- Cs2TcF6 (P-3m1), +1.5% shear strain between [1-100] and [0001]: DFT (PBEsol) (remark: doubtful: the average over energy may be far from the value at the Fermi level itself, and can even change the other way) D(E) averaged from about 0.2 eV below to about 0.2 eV above EF 1.816 states/eV per atom
- orthorhombic InB2N2As (Fmm2, #42): rev-vdW-DF2 D(E) averaged from about 0.2 eV below to about 0.2 eV above EF 0.076 states/eV per atom
- rhombohedral CuNiO2 (R-3m, #166), same cell size and shape as CuFeO2: vdW-DF-C09 (remark: doubtful: a control may not isolate what it is meant to, or may not be quite as described) D(E) averaged from about 0.2 eV below to about 0.2 eV above EF 0.605 states/eV per atom, average Fermi velocity 2.162 10⁵ m/s, spin polarization near the Fermi level 76.04 %, maximum local spin moment 0.726 Bohr magnetons
- Ti4V5 (I4/mmm): r2SCAN meta-GGA (remark: doubtful: the cells may be in different spin or electronic states, so their differences needn't come from the stated change) D(E) averaged from about 0.2 eV below to about 0.2 eV above EF 1.837 states/eV per atom
- tetragonal WPd3Cu2 (P4/mmm, #123), under biaxial strain of +1% in the (001) plane: HSE06 hybrid DFT D(E) averaged from about 0.2 eV below to about 0.2 eV above EF 0.398 states/eV per atom
- hexagonal plutonium antimonide (P6_3/mmc, #194): PBEsol+SOC D(E) averaged from about 0.2 eV below to about 0.2 eV above EF 3.149 states/eV per atom, maximum local spin moment 4.686 Bohr magnetons, maximum magnitude of the site-projected orbital moment 2.942 Bohr magnetons, ΔE relative to Pm-3m 96.42 meV/atom; vs experiment: PuSb (Fm-3m): ordered moment = 0.63 μB (for Pu)
- tetragonal Ni5GaSe2 (I4/mmm, #139), under biaxial strain of -3% in the (001) plane: r2SCAN meta-GGA D(E) averaged from about 0.2 eV below to about 0.2 eV above EF 0.452 states/eV per atom
- orthorhombic MgTi4N5 (Immm, #71): r2SCAN meta-GGA D(E) averaged from about 0.2 eV below to about 0.2 eV above EF 0.314 states/eV per atom, GH 202.0 GPa, Hill-averaged Young's modulus 484.4 GPa, Poisson's ratio (Hill) 0.199, longitudinal wave speed cL in a polycrystal 10.38 km s⁻¹, transverse wave speed cT in a polycrystalline solid 6.366 km s⁻¹